Calculated properties

compound	system	theory	remark	result
clean (110) surface of NiAl	As atom (bonded to 3 H, and to Ni of the surface) of intact adsorbed AsH3, adsorbate coverage of 1.08 per nm²	RPBE ΔSCF on r2SCAN+rVV10 geometries	its lab check passed, but had no case like this; its calibration, in a metal, may not carry over; at best metastable, as a reacted form is lower	EB(As 3d5/2) (EF = 0, calibrated to one experimental line) 42.60 eV
bare a-InGaZnO4	As atom (bonded to 3 H, and to Zn of the surface) of intact adsorbed AsH3, adsorbate coverage of 0.86 per nm²	PBEsol ΔSCF on r2SCAN+rVV10 geometries	its lab check passed, but had no case like this; one small patch, and a learned potential made the glass; its calibration, in a metal, may not carry over	BE(As 3d5/2) relative to E_vac of the surface prior to adsorption (single-line experimental calibration) 49.47 eV
clean (010) face of orthorhombic NiSi (Pnma, shortest axis b)	As atom (bonded to 3 H, and to Ni of the surface) of intact adsorbed AsH3, adsorbate coverage of 0.89 per nm²	r2SCAN ΔSCF on r2SCAN+rVV10 geometries	its lab check passed, but had no case like this; the thin slab distorts; the surface is metastable, as it has a lower form; its calibration, in a metal, may not carry over; at best metastable, as a reacted form is lower	EB(As 3d5/2) (EF = 0, calibrated to one experimental line) 42.66 eV
gaseous trimethylarsine (AsMe3)	As atom (bonded to 3 C), isolated molecular species	RPBE ΔSCF on r2SCAN+rVV10 geometries	its lab check passed, but lacked some of these elements; its calibration, in a metal, may not carry over	As 3d5/2 core ionization energy (vacuum-level reference, calibrated using one measured peak) 47.68 eV